Simulation summary

| formula | space group | case | method | result |
|---|---|---|---|---|
| Mo3Rb2As3 | No. 187 | substitutional cesium impurity at the rubidium site (Cs_Rb) (site 1 of 2), 1 in 8 | HSE | density of states within about 0.4 eV of the Fermi energy 0.308 states/eV per atom |
| A15 BiNb3 | - | substitutional tin impurity at the bismuth site (Sn_Bi), 1 in 8 | PET-MAD-S 1.6 (machine-learned potential) | ΔE_sub -0.79 eV |